Crystal, Symmetry, Theory, Result, experiment
YCu5O8Cl, Immm, r2SCAN, cell volume per atom 12.7 Å³/atom, -
K2PdBr6, Fm-3m, HSE06, "calculated smallest direct band-gap energy Eg,dir 1.22 eV", -
BaNiS2, P4/nmm, PBEsol, D_calc 5.24 g/cm³; total density of states (TDOS) at EF 0.33 per eV per atom, "density = 4.93 g/cm³ (tetragonal, single crystal, from cell volume, X-ray)"
K2NiF4-type O4Sr2Zr, -, r2SCAN, "calculated smallest direct band-gap energy Eg,dir 3.90 eV", -
GeAs2Te, R-3m, r²SCAN+rVV10, D_calc 5.82 g/cm³; formation energy with respect to competing phases 53 meV/atom; cohesive energy 3.16 eV per atom; total density of states (TDOS) at EF 0.10 per eV per atom, -
ordered PtSe0.5S0.5, P-4m2, r²SCAN+rVV10, calculated band gap Eg 0.55 eV, -
Hf2Ni7Si5, I4/mmm, r2SCAN, formation energy from the elements -0.62 eV per atom, -
AlBiCdTe, R3m, HSE06, "calculated smallest direct band-gap energy Eg,dir 0.56 eV", -
(NH4)2B4O7·H2O, C2, HSE06, "calculated smallest direct band-gap energy Eg,dir 5.31 eV", -
Nb2W3S2, I4/mmm, r²SCAN+rVV10, D_calc 11.50 g/cm³; formation energy with respect to competing phases 178 meV/atom; cohesive energy 6.91 eV per atom; total density of states (TDOS) at EF 0.51 per eV per atom, -
Bi3Mn4O12(NO3), P312, "r²SCAN+U+rVV10 fit to orders, mean field", mean-field Néel temperature T_N from energy mapping 19 K, -
LuN2Y, R-3m, HSEsol, formation energy from the elements -1.97 eV per atom, -
K4HgAs2, R-3m, r²SCAN+rVV10, D_calc 3.23 g/cm³; cohesive energy 2.06 eV per atom, -
GdMg5Pt2, Immm, r2SCAN, cell volume per atom 21.0 Å³/atom, -
Li5Ti4Ni5Al6, I-4m2, PBE, D_calc 4.33 g/cm³; formation energy with respect to competing phases 10 meV/atom; cohesive energy 4.13 eV per atom; total density of states (TDOS) at EF 0.14 per eV per atom, -
FeNaO3, R-3, r2SCAN, formation energy from the elements -1.50 eV per atom, -